monoclinic ZrO2 (space group P21/c, No. 14), vacancy-La pair (VO–LaZr), charge -2, spin 1/2, on the O site with 3 Zr at a mean 2.09 Å, about C1 symmetry, nucleus: Zr with 6 O at 2.16 to 2.46 Å, with the most spin / DFT-HSE06 (remark: not checked against measurements) / ⁹¹Zr quadrupole coupling constant C_Q -35.8 MHz / EFG asymmetry parameter η 0.30
HfZrO4 (space group Pc, No. 7), Y-W pair (YZr–WHf), polar orthorhombic phase, Hf and Zr in alternate (001) planes, charge -1, spin 1, about C1 symmetry, nucleus: Zr with 7 O at 2.04 to 2.25 Å, 3.44 Å from the atom with the most spin / PBEsol on HSE06 geometries (remark: not checked against measurements) / ⁹¹Zr quadrupole coupling constant C_Q 17.4 MHz